Formula  Space group  Method  Remark  Highest optical phonon frequency at Γ [1/cm]
BeCuGaSe3  Cm, No. 8  r2SCAN  without LO-TO splitting  511